compound; symmetry; system; functional; grain-interior phonon thermal conductivity parallel to a at 100 nm grain size [W m⁻¹ K⁻¹]; κL along b in a single 100 nm grain [W m⁻¹ K⁻¹]; c-axis lattice thermal conductivity of a single 100 nm grain [W m⁻¹ K⁻¹]
GaTeF; Pnnm; at 300 K; r2SCAN+rVV10; 1.2; 0.70; 2.4
rhombohedral MgSb2Te4; R-3m; calculated at 300 K; r2SCAN+rVV10; 1.6; 1.6; 0.46